{"compound": "α-GaN", "system": "complex of a F dopant on a N site and a Mn dopant on a Ga site, charge -1, spin 5/2, about C1 symmetry, nucleus: F with 2 Ga at 1.88 to 2.13 Å and 1 Mn at 2.09 Å, part of the defect, 2.09 Å from the atom with the most spin", "method": "HSE06", "remark": "in a test radical the isotropic part was over 25% off the all-electron value", "¹⁹F hyperfine A-tensor eigenvalue with the smallest absolute value [MHz]": 69.8, "¹⁹F principal hyperfine coupling constant (intermediate in magnitude) [MHz]": 80.7, "¹⁹F hyperfine A-tensor eigenvalue with the largest absolute value [MHz]": 103, "core contribution to the ¹⁹F Fermi-contact hyperfine coupling [MHz]": -5.42}
{"compound": "4H-SiC", "system": "complex of a Ga dopant on a Si site and F at an interstitial site, 4H polytype, charge -1, spin 1/2, on the hexagonal site of Si, about C1 symmetry, nucleus: F with 2 Si at 1.79 to 1.97 Å and 1 Ga at 1.95 Å, part of the defect, 2.25 Å from the atom with the most spin", "method": "HSE06", "remark": "this charge is never the stable one; in a test radical the isotropic part was over 25% off the all-electron value", "¹⁹F hyperfine A-tensor eigenvalue with the smallest absolute value [MHz]": 84.4, "¹⁹F principal hyperfine coupling constant (intermediate in magnitude) [MHz]": 84.9, "¹⁹F hyperfine A-tensor eigenvalue with the largest absolute value [MHz]": 410, "core contribution to the ¹⁹F Fermi-contact hyperfine coupling [MHz]": -72.9}
{"compound": "monoclinic ZrO2", "space_group": "P21/c", "system": "F on O's site next to La on Zr's site, charge +1, spin 1/2, on the O site with 3 Zr at a mean 2.09 Å, about C1 symmetry, nucleus: F with 2 Zr at 2.10 to 2.25 Å and 1 La at 2.32 Å, part of the defect, 3.11 Å from the atom with the most spin", "method": "HSE06", "remark": "a lower, rearranged state exists; in a test radical the isotropic part was over 25% off the all-electron value", "¹⁹F hyperfine A-tensor eigenvalue with the smallest absolute value [MHz]": -0.90, "¹⁹F principal hyperfine coupling constant (intermediate in magnitude) [MHz]": -2.02, "¹⁹F hyperfine A-tensor eigenvalue with the largest absolute value [MHz]": 2.46, "core contribution to the ¹⁹F Fermi-contact hyperfine coupling [MHz]": 0.02}
{"compound": "baddeleyite-type HfO2", "system": "complex of a F dopant on an O site and a Lu dopant on a Hf site, charge -1, spin 1/2, on the O site with 3 Hf at a mean 2.08 Å, about C1 symmetry, nucleus: F with 2 Hf at 2.16 to 2.22 Å, 1 Lu at 2.23 Å and 1 O at 2.48 Å, part of the defect, 2.16 Å from the atom with the most spin", "method": "HSE06", "remark": "in a test radical the isotropic part was over 25% off the all-electron value", "¹⁹F hyperfine A-tensor eigenvalue with the smallest absolute value [MHz]": 5.91, "¹⁹F principal hyperfine coupling constant (intermediate in magnitude) [MHz]": 6.97, "¹⁹F hyperfine A-tensor eigenvalue with the largest absolute value [MHz]": 25.0, "core contribution to the ¹⁹F Fermi-contact hyperfine coupling [MHz]": -2.32}
{"compound": "HfZrO4", "space_group": "Pc", "system": "F on O's site next to W on Hf's site, polar orthorhombic phase, Hf and Zr in alternate (001) planes, charge 0, spin 3/2, on the O site with 2 Hf and 1 Zr at a mean 2.11 Å, about C1 symmetry, nucleus: F with 1 W at 2.20 Å, 1 Zr at 2.28 Å, 1 Hf at 2.32 Å and 1 O at 2.52 Å, part of the defect, 2.2 Å from the atom with the most spin", "method": "HSE06", "remark": "in a test radical the isotropic part was over 25% off the all-electron value", "¹⁹F hyperfine A-tensor eigenvalue with the smallest absolute value [MHz]": -5.04, "¹⁹F principal hyperfine coupling constant (intermediate in magnitude) [MHz]": 11.7, "¹⁹F hyperfine A-tensor eigenvalue with the largest absolute value [MHz]": 29.2, "core contribution to the ¹⁹F Fermi-contact hyperfine coupling [MHz]": -5.33}
{"compound": "α-quartz GeO2", "system": "complex of a F dopant on an O site and a vacancy on the O sublattice, charge 0, spin 1/2, about C1 symmetry, nucleus: F with 1 Ge at 1.73 Å, part of the defect, 3.17 Å from the atom with the most spin", "method": "HSE06", "remark": "this charge is never the stable one; in a test radical the isotropic part was over 25% off the all-electron value", "¹⁹F hyperfine A-tensor eigenvalue with the smallest absolute value [MHz]": 15.8, "¹⁹F principal hyperfine coupling constant (intermediate in magnitude) [MHz]": 17.7, "¹⁹F hyperfine A-tensor eigenvalue with the largest absolute value [MHz]": 30.1, "core contribution to the ¹⁹F Fermi-contact hyperfine coupling [MHz]": -0.85}